Simulation summary

Q: What does SG4 give for rutile RuO2?
A: The density of states N(E) averaged over approximately E_F ± 0.4 eV is 0.686 states/eV per atom.

Task: estimate the HSE06 result for hexagonal Co3AlGe2 (P6/mmm) (lattice fixed to that of SnCo3Ge2).
Answer: computed energy gap 0.00 eV

Task: estimate the HSE06+D3 result for orthorhombic B2Se2ClF (Amm2).
Answer: mean nearest-neighbor distance d_NN(Cl) 1.721 Å

Task: estimate the LDA result for rhombohedral InGaS2 (R-3m) (remark: doubtful: it includes the strain energy of another functional's geometry).
Answer: formation energy from the elements -0.51 eV/atom

Q: What does LDA give for SrAl2O4 (Fd-3m) (remark: doubtful: it includes the strain energy of another functional's geometry)?
A: The formation energy from the elements is -3.18 eV/atom.
In experiments on SrAl2O4 (α, P21), the formation enthalpy is -2338.9 kJ/mol (298 K).

Task: estimate the optPBE-vdW result for cubic AuPtScMg (F-43m).
Answer: elastic stiffness coefficient c44 48.10 GPa, VRH Poisson's ratio 0.352, polycrystalline longitudinal elastic wave velocity v_l 3.861 km s⁻¹, isotropic aggregate V_S 1.845 km s⁻¹ and θ_D from elastic constants 235.8 K

Q: What does GAM give for orthorhombic Zn2Ag2Cu2Y (Imm2)?
A: The volume per atom is 17.8 Å³/atom.

Q: What does rVV10 give for monoclinic ScSbSe3 (P21/m) (+2% strain along [100], no Poisson relaxation)?
A: The strain energy E_s is 2.579 meV atom⁻¹ and the σ (uniaxial, tension positive) is 1.496 GPa.

Task: estimate the PBEsol result for monoclinic In3BN2SbP (Cm).
Answer: volume per atom 18.5 Å³/atom

Q: What does HSE06 give for tetragonal Y2O2Te (I4/mmm) (uniaxial strain ε = +1.6% along [100])?
A: The volume per atom is 19.2 Å³/atom.

Q: What does MS1 give for monoclinic CuBaBSe3 (C2/m) (pressure: 6 GPa)?
A: The computed energy gap is 0.75 eV.

Q: What does PBEsol give for Mg6ZrS8 (Fm-3m)?
A: The conduction-band effective mass is 0.79 m_0.

Q: What does HSE03 give for Mg3Co2Ga (P4/mmm) (remark: doubtful: it relaxed to a cell whose proportions differ from the given one's by over 8%)?
A: The lowest zone-center optical phonon frequency (negative if imaginary) is 98.02 cm-1.

Task: estimate the PBEsol+SOC result for cubic AlNiMoW (F-43m).
Answer: density of states N(E) averaged over approximately E_F ± 0.2 eV 0.826 states/eV per atom

Task: estimate the LAK result for tetragonal Sc5Te (P4/mmm) (remark: doubtful: it includes the strain energy of another functional's geometry).
Answer: formation energy from the elements -0.32 eV/atom

Task: estimate the r2SCAN result for orthorhombic SnCu3Rh6Si2 (Immm).
Answer: formation energy from the elements -0.49 eV/atom

Task: estimate the r2SCAN result for Ca6SnPbNF (F-43m) (remark: without LO-TO splitting).
Answer: highest phonon wavenumber at q = 0 (without LO–TO splitting) 430 cm-1

Task: estimate the PBEsol+DMFT result for monoclinic SnMn3Sc2 (C2/m).
Answer: largest screened d-shell local moment in the paramagnetic phase 3.228 μ_B and largest instantaneous d-electron local moment 3.430 μ_B

Q: What does r2SCAN+D3(BJ) give for monoclinic BiSbSTe2 (P2/m)?
A: The conduction-band effective mass is 0.10 m_0.

Task: estimate the SevenNet-l3i5 (machine-learned potential) result for monoclinic Al2In (C2/m).
Answer: formation energy from the elements 0.08 eV/atom

Q: What does HSE06 give for c-BN (uniaxial strain ε = +1.2% along [001])?
A: The lowest zone-center optical phonon frequency (negative if imaginary) is 1066 cm-1.

Q: What does LDA give for tetragonal CuPtY2 (P4/mmm)?
A: The formation energy from the elements is -0.73 eV/atom.

Q: What does PET-MAD-S 1.6 (machine-learned potential) give for tetragonal Mo6NbTa (P4/mmm) (under biaxial strain of +2% in the (100) plane)?
A: The lowest zone-center optical phonon frequency (negative if imaginary) is 104.3 cm-1.

Q: What does HSE06 give for rhombohedral Al4In3P7 (R3m) (uniaxial strain ε = +2.4% along [1-100])?
A: The computed E_g^dir is 2.442 eV.